Computed values

When In incorporated on the Sn sublattice (8-fold site) in intermetallic Rh₅Sn₃ in Cmmm, orthorhombic (1 in every 12 substituted) is calculated with DFT-PBEsol, the density of states within about 0.4 eV of the Fermi energy is 0.584 states/eV per atom.

When Zr incorporated on the Hf sublattice (site 3 of 3) in Hf₅Ti₂C₇ (hafnium titanium carbide) in P-1, triclinic (1 in every 10 substituted) is calculated with HISS, the density of states within about 0.4 eV of the Fermi energy is 0.089 states/eV per atom.

We ran DFT-r2SCAN on intermetallic Ba₂IrZn₆ in P-3m1, trigonal and found that its density of states within about 0.4 eV of the Fermi energy is 0.511 states/eV per atom.

We ran DFT (LDA) on A15 Nb₃Ga and found that its density of states within about 0.4 eV of the Fermi energy is 1.304 states/eV per atom.

When Sn incorporated on the Al sublattice in intermetallic Sc₉ZrAl₂ in P4/mmm, tetragonal (1 in every 4 substituted) is calculated with EV93, the density of states within about 0.4 eV of the Fermi energy is 1.350 states/eV per atom.

We ran DFT (LDA) on Pt incorporated on the Si sublattice in tetragonal yttrium disilicide (1 in every 20 substituted) and found that its density of states within about 0.4 eV of the Fermi energy is 0.421 states/eV per atom.

We ran OFR2 on W incorporated on the Bi sublattice in Ag₂SnBiTe₄ (silver tin bismuth telluride) in P2/m, monoclinic (1 in every 4 substituted) (remark: doubtful: a missing or small moment may come from starting with too little spin, or none) and found that its density of states within about 0.4 eV of the Fermi energy is 0.343 states/eV per atom.

When Ca3CrN3 in Cmcm is calculated with DFT-PBEsol, the density of states within about 0.4 eV of the Fermi energy is 0.422 states/eV per atom and the near-E_F spin polarization is 28.51 %.

When Hf incorporated on the La sublattice in intermetallic La₂Zn₃Al₆ in P31m, trigonal (1 in every 6 substituted) is calculated with r2SCAN+SOC, the density of states within about 0.4 eV of the Fermi energy is 0.247 states/eV per atom.

When 1T-TaS2 in P-3m1 is calculated with DFT-PBEsol, the density of states within about 0.4 eV of the Fermi energy is 0.456 states/eV per atom.

We ran DFT (LDA) on Cs4O5At in I4 (remark: doubtful: the average over energy may be far from the value at the Fermi level itself, and can even change the other way) and found that its density of states within about 0.4 eV of the Fermi energy is 0.292 states/eV per atom.

When Co4Ni in I4/m is calculated with r2SCAN+rVV10, the density of states within about 0.4 eV of the Fermi energy is 0.883 states/eV per atom, the near-E_F spin polarization is -71.16 % and the largest local spin magnetic moment μ_spin is 1.934 Bohr magnetons.